Simulation summary

When a nearest-neighbor Ti_Si–C_Si pair in 4H-SiC [P6_3mc, hexagonal] is calculated with HSE06, the association energy (C_Si[0] + Ti_Si[0] ⇌ (C_Si–Ti_Si)[0], positive = bound) is 0.08 eV and the association energy (C_Si[0] + Ti_Si[−] ⇌ (C_Si–Ti_Si)[−], positive = bound) is 0.26 eV.